- NbWSi<sub>2</sub>C<sub>4</sub> (space group #156): PET-OMat-S (machine-learned potential) second-order elastic constant C<sub>44</sub> 55.46 GPa, Poisson's ratio ν<sub>H</sub> in the Hill approximation 0.319
- CoPt<sub>5</sub> (space group #123): SevenNet-0 (machine-learned potential) second-order elastic constant C<sub>44</sub> 64.98 GPa, Poisson's ratio ν<sub>H</sub> in the Hill approximation 0.377, longitudinal wave speed c<sub>L</sub> in a polycrystal 3.893 km s⁻¹, transverse elastic wave velocity in the polycrystal 1.731 km s⁻¹, θ<sub>D</sub>^el 235.5 K
- Zr<sub>4</sub>TaN<sub>4</sub> (space group #87): PET-MAD-S 1.6 (machine-learned potential) second-order elastic constant C<sub>44</sub> 106.8 GPa, Poisson's ratio ν<sub>H</sub> in the Hill approximation 0.253, longitudinal wave speed c<sub>L</sub> in a polycrystal 6.675 km s⁻¹, transverse elastic wave velocity in the polycrystal 3.839 km s⁻¹, θ<sub>D</sub>^el 539.8 K
- KRuS<sub>3</sub> (space group #166): r²SCAN second-order elastic constant C<sub>44</sub> 8.73 GPa, Poisson's ratio ν<sub>H</sub> in the Hill approximation 0.303, longitudinal wave speed c<sub>L</sub> in a polycrystal 4.046 km s⁻¹, transverse elastic wave velocity in the polycrystal 2.150 km s⁻¹, θ<sub>D</sub>^el 251.8 K
- FePt<sub>2</sub>Ni<sub>2</sub> (space group #160): PET-OMat-S (machine-learned potential) second-order elastic constant C<sub>44</sub> 71.87 GPa, Poisson's ratio ν<sub>H</sub> in the Hill approximation 0.314, longitudinal wave speed c<sub>L</sub> in a polycrystal 4.738 km s⁻¹, transverse elastic wave velocity in the polycrystal 2.469 km s⁻¹, θ<sub>D</sub>^el 347.9 K
- ZnGa<sub>2</sub>Se<sub>2</sub>S<sub>2</sub> (space group #111): r²SCAN second-order elastic constant C<sub>44</sub> 41.27 GPa, Poisson's ratio ν<sub>H</sub> in the Hill approximation 0.256, longitudinal wave speed c<sub>L</sub> in a polycrystal 4.652 km s⁻¹, transverse elastic wave velocity in the polycrystal 2.665 km s⁻¹, θ<sub>D</sub>^el 313.0 K
- Co<sub>2</sub>NiCu<sub>3</sub> (space group #156): PET-OMat-S (machine-learned potential) second-order elastic constant C<sub>44</sub> 53.49 GPa, Poisson's ratio ν<sub>H</sub> in the Hill approximation 0.323
- RhNi<sub>3</sub>Al<sub>4</sub> (space group #123): PET-OMat-S (machine-learned potential) second-order elastic constant C<sub>44</sub> 114.8 GPa, Poisson's ratio ν<sub>H</sub> in the Hill approximation 0.295, longitudinal wave speed c<sub>L</sub> in a polycrystal 6.458 km s⁻¹, transverse elastic wave velocity in the polycrystal 3.481 km s⁻¹, θ<sub>D</sub>^el 499.4 K
- YZrP<sub>2</sub> (space group #166): PET-OMat-S (machine-learned potential) second-order elastic constant C<sub>44</sub> 89.17 GPa, Poisson's ratio ν<sub>H</sub> in the Hill approximation 0.244, longitudinal wave speed c<sub>L</sub> in a polycrystal 6.194 km s⁻¹, transverse elastic wave velocity in the polycrystal 3.605 km s⁻¹, θ<sub>D</sub>^el 436.2 K
- TiCoAl (space group #107): EAM (force field) (remark: doubtful: it relaxed to a cell whose proportions differ from the given one's by over 8%) second-order elastic constant C<sub>44</sub> 63.49 GPa, Poisson's ratio ν<sub>H</sub> in the Hill approximation 0.321, longitudinal wave speed c<sub>L</sub> in a polycrystal 5.731 km s⁻¹, transverse elastic wave velocity in the polycrystal 2.941 km s⁻¹, θ<sub>D</sub>^el 397.4 K
- Li<sub>2</sub>TiTeO<sub>6</sub> (space group #146): MACE-MPA-0 (machine-learned potential) second-order elastic constant C<sub>44</sub> 9.69 GPa, largest normal-mode wavenumber at the simulation cell's Brillouin-zone center 656.4 cm⁻¹, Poisson's ratio ν<sub>H</sub> in the Hill approximation 0.334
- Nb<sub>2</sub>RuSi<sub>2</sub> (space group #127): PBEsol second-order elastic constant C<sub>44</sub> 128.5 GPa, Poisson's ratio ν<sub>H</sub> in the Hill approximation 0.260, longitudinal wave speed c<sub>L</sub> in a polycrystal 7.113 km s⁻¹, transverse elastic wave velocity in the polycrystal 4.052 km s⁻¹, θ<sub>D</sub>^el 544.7 K
- Co8Au (space group I4/mmm): MACE-MPA-0 (machine-learned potential) second-order elastic constant C<sub>44</sub> 119.8 GPa, Poisson's ratio ν<sub>H</sub> in the Hill approximation 0.283, longitudinal wave speed c<sub>L</sub> in a polycrystal 5.329 km s⁻¹, transverse elastic wave velocity in the polycrystal 2.929 km s⁻¹, θ<sub>D</sub>^el 427.3 K
- Cs2NiBrCl5 (space group I4mm): PET-OMat-S (machine-learned potential) second-order elastic constant C<sub>44</sub> 3.64 GPa, Poisson's ratio ν<sub>H</sub> in the Hill approximation 0.335
- Ir<sub>5</sub>Rh<sub>4</sub>Co (space group #123): PET-OMat-S (machine-learned potential) second-order elastic constant C<sub>44</sub> 209.9 GPa, Poisson's ratio ν<sub>H</sub> in the Hill approximation 0.243, longitudinal wave speed c<sub>L</sub> in a polycrystal 5.496 km s⁻¹, transverse elastic wave velocity in the polycrystal 3.202 km s⁻¹, θ<sub>D</sub>^el 439.5 K
- ScSbSe (space group P4/nmm): PET-OMat-S (machine-learned potential) second-order elastic constant C<sub>44</sub> 19.45 GPa, Poisson's ratio ν<sub>H</sub> in the Hill approximation 0.239, longitudinal wave speed c<sub>L</sub> in a polycrystal 4.162 km s⁻¹, transverse elastic wave velocity in the polycrystal 2.437 km s⁻¹, θ<sub>D</sub>^el 277.6 K